Crystal & Symmetry & Case & Functional & Average volume per atom [Å³ per atom] \\
\hline
LaHg$_3$Al & #107 & biaxial ε$_∥$ = +0.5%, (001) plane & SevenNet-l3i5 (machine-learned potential) & 25.2 \\